First-principles data

Te2W, sheet, biaxial in-plane strain ε = +3%; DFT (PBE) (remark: without LO-TO splitting); maximum zone-center phonon frequency (no LO-TO splitting) 233 cm-1
Ge5Si (Imm2, #44); PET-MAD-S 1.6 (machine-learned potential); frequency of the lowest Γ-point optical mode (negative values denote imaginary frequencies) 80.90 cm-1
S2SeSn2Te (P3m1, #156); rVV10; theoretical band gap 0.0 eV
CN4Sn2 (Pm, #6); DFT (PBE); average C-site bond length (4 nearest neighbors) 1.666 angstrom